AgGaBr2I2 [P1] / DFT-r2SCAN / lattice parameter a: 6.329 Å / unit-cell edge length b: 6.364 Å / cell length c: 7.040 Å
AgCu2Ga2 [P4/mbm] / DFT-r2SCAN / lattice parameter a: 7.247 Å / cell length c: 2.743 Å
WPd4Au [Pmmm] / EAM (force field) / mean atomic volume: 15.8 Å3/atom
CdZn3STe3 [Pmm2] / DFT-HSE06 / calculated maximum gap around the Fermi energy: 1.471 eV / calculated highest occupied to lowest unoccupied eigenvalue gap: 1.471 eV
Co3Pd4Ni [P-6m2], Ag substituting for Pd (site 2 of 2), 6.25% Ag / DFT-PBEsol / density of states N(E) averaged over approximately EF ± 0.4 eV: 1.123 states/eV per atom / DOS spin polarization near EF: -65.72 % / net spin magnetic moment per cell: 29.53 μB / largest local magnetic moment (spin contribution): 1.982 μB
(0 1 0)-oriented V3C2 surface [Cmcm], 13.9 Å film / r2SCAN+rVV10 / surface energy per unit area: 4.29 J/m²
WIrRh, film with its surfaces parallel to the (010) planes, about 9 Å thick (on the ordered crystal's own axes), with Ru for the outermost Ir / WC / calculated band-gap energy: 0.00 eV
Ru3Ga2Al, film with its surfaces parallel to the (010) planes, about 13 Å thick ({110} on the underlying cubic axes), with Ge for the outermost Ga / vdW-DF3-opt1 / E_vac − EF: 4.91 eV
Ga2AlP3 [C2] / PET-OMat-S (machine-learned potential) / E_f: -0.49 eV atom⁻¹
LaPdZnGe2 [I-4m2] / DFT-r2SCAN / lattice parameter a: 4.267 Å / cell length c: 10.62 Å
(11-20)-oriented Ga2Al2NP3 surface [R3m], 5.5 Å film / mBEEF (remark: doubtful: it includes the strain energy of another functional's geometry) / surface energy per unit area: 0.72 J/m²
V2Rh3 [Immm], (010) surface, 5.4 Å film / DFT-PBEsol / mean distance to the closest neighbouring atom: 2.531 Å / geometric slab thickness excluding atomic radii: 3.559 Å